Simulation summary

| compound | case | method | remark | 8 eV total electron ionisation (EI) cross-section [Å²] | 10 eV total electron ionisation (EI) cross-section [Å²] | 12 eV total electron ionisation (EI) cross-section [Å²] | 15 eV total electron ionisation (EI) cross-section [Å²] | 20 eV total electron ionisation (EI) cross-section [Å²] | 30 eV total electron ionisation (EI) cross-section [Å²] |
|---|---|---|---|---|---|---|---|---|---|
| gaseous Ru(tBu-dad) | name: (1,4-di-tert-butyl-1,4-diazabutadiene)ruthenium | binary-encounter-Bethe (BEB) theory on G0W0 levels//ωB97X-D3(BJ) | not checked against measurements; a ground state's spin is unsure | 1.50 | 3.43 | 5.53 | 10.2 | 19.4 | 31.9 |
| gaseous Ta(OMe) | name: methoxotantalum | binary-encounter-Bethe (BEB) theory on G0W0 levels//ωB97X-D3(BJ) | not checked against measurements | 1.06 | 2.64 | 3.91 | 5.65 | 7.95 | 10.6 |